First-principles data

According to RPBE, Sn-for-Al substitution at the Σ5 (310)[001] symmetric tilt grain boundary in IrAl of CsCl type (solute coverage of one atom per 0.85 nm²) (remark: not checked against measurements) has a segregation energy from a substitutional site in bulk IrAl (negative if bound) (most stable site) of -1.82 eV. According to PBE0-D4//rev-vdW-DF2, Mn(C₁₁H₁₂N)(CO)₃(cr) (molecular crystal, sp. gr. P1̄, Z(primitive) = 2) (remark: the same calculation in rev-vdW-DF2 missed its lab check on differences between like compounds; melting and decomposition are ignored; this method overstates metal-organics' vapor pressures, on average over tenfold) has a log10 of the vapor pressure in Pa (25 °C) of -0.1, a log10 of the vapor pressure in Pa (75 °C) of 2.3, a log10 of the vapor pressure in Pa (125 °C) of 4.1, a log10 of the vapor pressure in Pa (175 °C) of 5.5 and a sublimation temperature at a vapor pressure of 1 Torr of 343 K. According to r²SCAN+rVV10 on rev-vdW-DF2 geometries, an ordered monolayer of the carboxylic acid C13H26O2 (R-COOH → RCOO* + H*, R = dodecyl, H* on a surface anion) on bare wurtzite ZnO(101̄0) (remark: not checked against measurements; a small difference, which magnifies errors) has a reaction energy per added molecule (on going from 2.98 to 3.98 per nm², negative if favourable) of -2.4 eV and a reaction energy per added molecule (on going from 3.98 to 4.47 per nm², negative if favourable) of -2.3 eV. According to ωB97M-V/C-PCM//B3LYP-D4 with no outer waters, the aqueous [TiOF₃(OH)]²⁻/[TiF₃(OH)₂]²⁻ redox pair with addition of one H⁺ (remark: the same calculation in ωB97M-V/SMD missed its lab check) has a standard reduction potential vs SHE of -0.59 V. At the r²SCAN-D4/SMD//B3LYP-D4 with 12 explicit outer waters level, the aqueous equilibrium [Zr(OH)4(H2O)2] + C4H6O4 ⇌ [Zr(C4H4O4)(OH)2(H2O)2] + 2 H2O (ligand, in any protonation state: succinate) (remark: not checked against measurements, and ωB97M-V/SMD's mean absolute error on binding constants is 2.5 log units) shows a log10 of the equilibrium constant at 25 °C of 2.5. At the DFT-r2SCAN level, an O atom (bonded to 4 In; 2.77 Å from the defect) at an O vacancy holding two H (charge 0; as two H on metals; the missing O was bonded to 2 In, 1 Ga and 1 Zn; nearest metals Zn at 2.1 Å, In at 2.2 Å, Ga at 2.3 Å, In at 2.4 Å and In at 3.3 Å) in amorphous In-Ga-Zn oxide (In:Ga:Zn = 1:2:1) (remark: such values missed their lab check; a learned potential made the glass) shows a quadrupole coupling C_Q of ¹⁷O of -2.00 MHz and a field-gradient asymmetry η of 0.58. At the r²SCAN+rVV10 level, the reaction Al-N-H* + TiCl4 → Al-N-TiCl3* + HCl (next cycle's ligand exchange; following N-H* + AlMe3 → N-AlMe2* + CH4 and then N-AlMe2* + NH3 → N-AlMe(NH2)* + CH4 and then N-AlMe(NH2)* + NH3 → N-Al(NH2)2* + CH4; the grafted Al is bonded to one N and two NH2 of the surface) on β-Si₃N₄(0001) with respective NH₂ and NH surface densities of 6.0 and 6.0 nm⁻² (calculated in a cell of 1.50 square nanometers) (remark: not checked against measurements) shows an adsorption energy before reaction (negative if bound) of -2.13 eV, a reaction energy (from the separated reactants to the separated products) of -0.86 eV, a reaction energy (from the separated reactants to the adsorbed products, before desorption) of -1.22 eV and a desorption energy of the gaseous product of 0.36 eV. At the r²SCAN on HSE06 geometries level, N on O's site next to Sc on Zr's site in monoclinic ZrO2 (P21/c) (charge +1, spin 1/2, on the O site with 3 Zr at a mean 2.09 Å, about C1 symmetry, nucleus: Sc with 6 O at 2.06 to 2.27 Å and 1 N at 2.13 Å, part of the defect, 2.13 Å from the atom with the most spin) (remark: not checked against measurements) shows a quadrupole coupling eQVzz/h of ⁴⁵Sc of 22.4 MHz. At the HSE06 ΔSCF on r²SCAN+rVV10 geometries level, an N atom (bonded to H and 2 C, and to Hf of the surface) of intact adsorbed HNEtMe on amorphous HfO2 with 6.7 OH per nm² (coverage 0.84 per nm²) (remark: not checked against measurements; one small patch, and a learned potential made the glass) shows a core-level N 1s binding-energy shift (relative to N bonded to H and 2 C in gaseous HNEtMe) of -0.07 eV. At the B3LYP-D4/C-PCM with no outer waters level, aqueous [Ce(C2H7O7P2)(H2O)6]²⁺ (square antiprismatic, doublet, ligand bound by 2 phosphoryl O, protonated at alcohol O and phosphoryl O ×3; ligand, in any protonation state: 1-hydroxyethane-1,1-diphosphonate) shows a O-H bond length of the most positive H of 0.974 Å, a zero-point energy of 686.6 kJ/mol and a coordination number of Ce of 8. According to DFT-HSE06, V(O)-mediated F(O) diffusion in cubic Sc₂O₃ (path: the lowest for long-range travel, charge +3) (remark: the pair may not be bound; a rival form or path lies close; not checked against measurements) has a migration volume (positive if pressure raises the barrier) of 3.7 Å³, a slope of the migration barrier with tensile biaxial strain in the (001) plane (minimum over orientations) of -87 meV/%, a slope of the migration barrier with tensile biaxial strain in the (001) plane (maximum over orientations) of -20 meV/%, a slope of the migration barrier with tensile strain under uniaxial stress along [110] (minimum over orientations) of -54 meV/% and a slope of the migration barrier with tensile strain under uniaxial stress along [110] (maximum over orientations) of 19 meV/%. According to ωB97M-V//r²SCAN+rVV10, Cl2 adsorbed on fluorinated bixbyite Y2O3(111), with 3.1 bridging F per nm² (coverage 0.52 per nm², reacted: split into Cl (on Y) and Cl (on O), 1 Cl-Cl bond opened) (remark: not checked against measurements; other products may be lower) has a reactive adsorption energy from the gas (negative if exothermic) of -2.16 eV. At the HSE06 on r²SCAN geometries level, an O atom (bonded to 2 In and 2 Zn; 3.38 Å from the defect) at an O vacancy with one H 2.3 Å away (charge -1; as H on metal; the missing O was bonded to 1 In and 3 Zn; the metals nearest to the vacant site are In at 1.5 Å, Zn at 1.7 Å, Zn at 1.9 Å, Zn at 2.4 Å and Zn at 3.4 Å) in amorphous indium zinc oxide with an atomic In:Zn ratio of 1:1 (remark: such values missed their lab check; a learned potential made the glass; it may ionize in a larger cell; metals trap two of the electrons, and in HSE06 such forms are almost never as stable as charge +1) shows a quadrupole coupling C_Q of ¹⁷O of 2.92 MHz. At the ωB97M-V/C-PCM//B3LYP-D4 level, the reaction of F⁻ with the Si(SiH₃)₃–Br cluster model of halogen-etched Si that breaks the Si–Br bond in water (1 extra explicit H2O, 1 M etchant, associative mechanism) (remark: this method missed its lab check; the change with temperature is unreliable; rough, as its top isn't a saddle; with so few waters the barrier may be far off) shows a log10 of the Eyring rate per bond in s⁻¹ (80 °C, 1 mol/L of etchant) of 8.6. According to optB88-vdW//rev-vdW-DF2, the reaction CHCHCO* → C2H2* + CO* on Ir(100) (remark: the same calculation in rev-vdW-DF2 missed its lab check) has an activation barrier from the adsorbed reactant of 0.07 eV. According to r²SCAN+rVV10, TaCl5 adsorbed on bare Ta(110) (coverage 0.81 per nm², intact) (remark: at best metastable, as a reacted form is lower in r2SCAN+rVV10) has a net Bader charge on the adsorbate of -2.31 e and a work function change on adsorption of 0.05 eV.